DFT results

compound & space group & functional & remark & ΔH_mix relative to Ba2SiTe4 (P21/m) and Ba2GeTe4 (P21/m) [meV atom⁻¹] \\
\hline
monoclinic Ba4SiGeTe8 & No. 6 & PBEsol+D3(BJ) & doubtful: it includes the strain energy of another functional's geometry & 0.792 \\